{"formula": "Y2Co2In", "sg": "P4/mbm", "xc": "LDA", "N(E) within ~0.4 eV of E_F [states/eV per atom]": 1.000, "degree of spin polarisation around E_F [%]": -9.39}
{"formula": "Co3Si", "sg": "P63/mmc", "case": "Ta-on-Co substitution (Ta_Co), substituted fraction x = 1/18", "xc": "r²SCAN", "lattice parameter a [Å]": 4.962, "c [Å]": 3.959, "avg. dopant–NN distance (12 neighbors) [Å]": 2.529, "change in average atomic volume [%]": 3.866}
{"formula": "YWN3 (010)", "sg": "C2/m", "case": "thickness t = 7.1 Å", "xc": "vdW-DF-cx", "E_vac − E_VBM [eV]": 4.76}
{"formula": "Sr2OPo", "sg": "P4/nmm", "xc": "r²SCAN", "electron effective mass m* [m_e]": 0.34}
{"formula": "ThGe", "sg": "Fm-3m", "case": "Si-on-Ge substitution (Si_Ge), substituted fraction x = 1/16", "xc": "GGA-PBEsol", "N(E) within ~0.4 eV of E_F [states/eV per atom]": 0.399}
{"formula": "BiMnO3", "sg": "Pnma", "case": "(001) surface, 5.4 Å film", "xc": "GGA-PBEsol", "surface energy γ [J/m2]": 0.60}
{"formula": "Cs2Rb2Cd4SbAs3", "sg": "I4mm", "xc": "HSE", "hole eff. mass (directional harmonic avg.) [m_e]": 0.401, "CsRbCd2Sb2–CsRbCd2As2 mixing energy (P4mm endmembers as reference) [meV per atom]": 9.216}
{"formula": "Cd4HgSe2Te3 (010)", "sg": "R3m", "case": "thickness t = 9.0 Å", "xc": "r²SCAN", "E_vac − E_VBM [eV]": 5.60}
{"formula": "Cs2PbZn2S4", "sg": "C2/m", "case": "Sb-on-S substitution (Sb_S) (3-fold site), substituted fraction x = 1/12", "xc": "WC", "cell spin magnetic moment [Bohr magnetons]": 0.990, "largest single-site spin moment (m_max) [Bohr magnetons]": 0.220}
{"formula": "GaSe2", "case": "two-dimensional (2D) nanosheet", "xc": "vdW-DF", "electron affinity (EA) [eV]": 3.57}
{"formula": "Y6Sb5Se", "sg": "C2/m", "xc": "GGA-PBEsol", "N(E) within ~0.4 eV of E_F [states/eV per atom]": 0.233}
{"formula": "ordered Ge0.75Si0.25", "sg": "Pmc21", "xc": "HSE", "theoretical E_gap [eV]": 0.68}